First-principles data

HSE gives a Zr atom (bonded to 6 O at 2.07 to 2.29 Å; 2.1 Å from the defect's centre; 4.8 Å into the amorphous ZrO2 from the other interface) at an O vacancy (charge 0; 5.5 Å into the amorphous ZrO2 from the interface) in a stack of amorphous ZrO$_{2}$ film on amorphous Al$_{2}$O$_{3}$ (remark: one small model of the interface) an intrinsic-atomic-orbital (IAO) charge of Zr (ground state) of 1.29 e.